First-principles data

Within PBEsol, a neutral vacant nickel site (Va_Ni) in Co₂PdNi in P6̄m2 (supercell of 36 atoms) (remark: doubtful) is found to have a total spin moment per cell of 39.74 μB.
Within HSE06, a nitrogen-for-oxygen substitution (N_O) in dicesium plutonyl tetrachloride (Cs₂PuO₂Cl₄) in C2/m (12.5% N-doped) is found to have a total spin moment per cell of 7 μB and a highest spin moment of any atom of 2.262 μB.
Within PBEsol, a neutral vacant manganese site (Va_Mn) (9-fold site) in Ca₂Mn₂O₂SSe in P1 (supercell of 32 atoms) (remark: doubtful: it relaxed to a cell whose proportions differ from the given one's by over 8%) is found to have a total spin moment per cell of 3 μB and a highest spin moment of any atom of 3.535 μB.
Neutral antisite aluminum on the arsenic sublattice (Al_As) (next to 1 Al and 3 B) in GaAl₂BAs₄ in R3m (supercell of 32 atoms) was studied in PBEsol (remark: doubtful: the moment doesn't fit the electron count, so bands are partly filled on this k-mesh), where its total spin moment per cell equals 0.593 μB and its highest spin moment of any atom equals 0.042 μB.
The neutral hydrogen interstitial (Hᵢ) in RbC in Pnma (supercell of 32 atoms) was studied in PBEsol, where its total spin moment per cell equals 1 μB and its highest spin moment of any atom equals 0.135 μB.
A silicon-for-nitrogen substitution (Si_N) (6-fold site) in magnesium boronitride (Mg₃BN₃) in P4/mmm (site fraction 1/24) was studied in PBEsol (remark: doubtful: the moment doesn't fit the electron count, so bands are partly filled on this k-mesh), where its total spin moment per cell equals 1.222 μB and its highest spin moment of any atom equals 0.327 μB.
Within HSEsol, an arsenic-for-phosphorus substitution (As_P) (next to 6 Cr and 3 Nb) in NbCrP in P31m (site fraction 1/9) (remark: doubtful: a missing or small moment may come from starting with too little spin, or none) is found to have a total spin moment per cell of 0.000 μB and a highest spin moment of any atom of 0.001 μB.
A neutral vacant copper site (Va_Cu) in Rb₂CuF₅ in P4/mmm (supercell of 32 atoms) was studied in r2SCAN (remark: doubtful: the moment doesn't fit the electron count, so bands are partly filled on this k-mesh), where its total spin moment per cell equals 1.283 μB and its highest spin moment of any atom equals 1.128 μB.